crystal, case, functional, remark, result
gaseous GeH2(iBu), name: dihydrido(isobutyl)germanium, r²SCAN-D4//ωB97X-D3(BJ), not checked against measurements, vertical ionization energy 7.91 eV; first adiabatic ionization energy 6.97 eV; vertical electron affinity 0.74 eV; adiabatic electron affinity Eea 1.45 eV; vertical detachment energy (VDE) of the anion 1.95 eV
reaction between H2O2 and Y(OH)2(OYCl2(H2O))(H2O) in water yielding YCl2(OOH)(H2O) and Y(OH)3(H2O), "1 mol dm⁻³ in pure water, undissociated forms, no explicit solvent", r²SCAN-D4/SMD//B3LYP-D4, checked against only a few measurements, ΔG_rxn at 25 °C 25.5 kJ/mol
"one K atom on free-standing monolayer 1T-HfS2 with two S vacancies, one in each face and as close as they can be", where it lands, r²SCAN+rVV10, -, Bader charge on the K atom 0.88 e; Hirshfeld-partitioned spin magnetization on K 0.04 μ_B; total spin moment M_tot 1 μ_B; d_min(K–S) 3.24 Å; d_min(K–Hf) 3.76 Å
"Ir(111), with a quarter layer of O in fcc hollows (2×2)", "C atom (in C2H5; bonded to 3 H and C) of reacted ZnEt2 (split into C2H5Zn (on Ir) and C2H5 (on Ir)), coverage 0.98 per nm²", PBEsol ΔSCF on r²SCAN+rVV10 geometries, not checked against measurements; other products may be lower, "C 1s binding energy plus adsorbate-free surface work function, minus the 1s binding energy of C bonded to 3 H and C in gaseous diethylzinc -1.30 eV"
a-Al2O3/a-In3GaZn2O8 stack, Zn atom (bonded to 4 O at 1.89 to 2.01 Å; 6.5 Å into the amorphous In3GaZn2O8 from the interface) in a stack, HSE, one small model of the interface, ground-state intrinsic atomic orbital (IAO) charge on the zinc atom 1.53 e
dissociation of CH2NH2* into CHNH2* and H* on Si-terminated hexagonal MoSi2(10-11), -, harmonic transition-state theory on r²SCAN+rVV10//rev-vdW-DF2, the same calculation in rev-vdW-DF2 missed its lab check on barriers; the surface itself rearranges, log10 of the forward rate constant in s⁻¹ at 200 °C 5.2; log10 of the forward rate constant in s⁻¹ at 300 °C 6.6; log10 of the forward rate constant in s⁻¹ at 400 °C 7.5
gaseous Te2, name: ditellurium, CCSD(T)//ωB97X-D3(BJ), -, adiabatic electron affinity Eea 2.16 eV
amorphous In-Ga-Zn oxide (In:Ga:Zn = 2:2:1), "O atom (neighbours Ga at 1.85 Å (which has 4 O), Ga at 1.96 Å (5 O), In at 2.09 Å (6 O)), defect-free, quenched sample 6", r²SCAN, not checked against measurements; a learned potential made the glass, initial-state O 1s core-level binding energy shift relative to the O average in the defect-free film -0.16 eV